With hybrid DFT (HSE06), we obtain for Hf3Pd4P4 in Pm a calculated band gap of 0.00 eV.
Calculations on Ba2PdZn4Ge3 in P-4m2 with hybrid DFT (HSE06) yield a calculated band gap of 0.00 eV.
With hybrid DFT (HSE06), we obtain for RhVO4 (rhodium vanadate) in Cmcm a calculated band gap of 2.13 eV.
With hybrid DFT (HSE06), we obtain for Ag2HgSF2 in Cmcm a calculated band gap of 2.20 eV.
With hybrid DFT (HSE06), we obtain for scheelite-type yttrium arsenate in I41/a a calculated band gap of 6.14 eV.
With hybrid DFT (HSE06), we obtain for AgNb3O8 in Ibam a calculated band gap of 3.04 eV.
With hybrid DFT (HSE06), we obtain for Cu3(TeO3)2I2 in C2/m a calculated band gap of 2.57 eV.
Calculations on C13H15N3O2 in P-1 with hybrid DFT (HSE06) yield a calculated band gap of 3.35 eV.